DFT results

A neutral Zn-on-Te antisite in Cu2ZnGeS2Te2 (space group Fmm2) (32-atom cell) was studied in DFT-r2SCAN, where its mean outward shift of the defect site's first shell of neighbours equals -0.014 Å and its largest shift of a host atom equals 0.308 Å. A two-dimensional crystal of Nb2CSe2 (space group R-3m) (3-layer stack) was studied in MGGAC, where its density of states within about 0.2 eV of the Fermi level equals 0.235 states/eV per atom. the UV2O6(11-20) surface (space group P-31m) (slab thickness = 9.9 Å) was studied in DFT-r2SCAN, where its electron affinity equals 4.59 eV. Within rev-vdW-DF2, the Bi3SeS3(010) surface (space group P21/m) (slab thickness = 5.7 Å) is found to have a density of states within about 0.2 eV of the Fermi level of 0.334 states/eV per atom. A P-on-As substitution in K2NaInAs2 (space group C2/c) (1 of 8 replaced) was studied in DFT (LDA) (remark: doubtful: it includes the strain energy of another functional's geometry), where its substitution energy equals 0.21 eV. Within DFT-r2SCAN, the CsRbIn2O2(010) surface (space group Cm) (slab thickness = 5.3 Å) (remark: doubtful: the cells may differ in a second way, such as a distortion that only some of them made, so their differences needn't come from the stated change) is found to have an ionization energy of 2.90 eV. Within DFT-r2SCAN, a P-on-Se substitution (site 1 of 3) in ordered Cd0.25Hg0.75Se (space group Pmn21) (1 of 16 replaced) (remark: doubtful) is found to have a net spin moment of the cell of 0.234 μB and a largest spin moment on one atom of 0.035 μB. NaCaCoH6 (space group F-43m) was studied in r2SCAN+rVV10, where its theoretical band gap equals 2.45 eV. the SnGe3Se3Te(11-20) surface (space group R3m) (slab thickness = 8.1 Å) was studied in DFT (LDA), where its ionization energy equals 5.07 eV. YNiIn2 (space group Cmcm) was studied in DFT-HSE06, where its density of states within about 0.4 eV of the Fermi level equals 0.359 states/eV per atom. the UCu2P2(11-20) surface (space group P-3m1) (slab thickness = 3.8 Å) was studied in DFT-PBEsol (remark: doubtful), where its magnetic moment equals 0.41 μB per atom. Within DFT-PBEsol, Sr2CoVO6 (space group Fm-3m) is found to have a shear modulus (Hill average) of 105.3 GPa, a Young's modulus (Hill average) of 267.4 GPa, an elastic constant C11 of 309.3 GPa, an elastic constant C12 of 135.9 GPa, an elastic constant C44 of 119.9 GPa and a Poisson's ratio (Hill average) of 0.270. CaRuFeP2 (space group I-4m2) was studied in DFT-r2SCAN, where its density of states within about 0.4 eV of the Fermi level equals 0.384 states/eV per atom. TaPt2Ni (space group F222) was studied in PBEsol+DMFT, where its largest lasting moment of a d shell in the paramagnet equals 0.043 μB, its largest instantaneous moment of a d shell equals 1.028 μB and its mass enhancement of the quasiparticles equals 1.117. Within DFT-PBEsol, the LaCuRhGe2(100) surface (space group I-4m2) (slab thickness = 4.2 Å) is found to have a surface energy of 1.27 J/m². Within HISS, the (11-20) surface of HgZnSeTe (space group P3m1) (10.7 Å film) is found to have an electron affinity of 4.08 eV.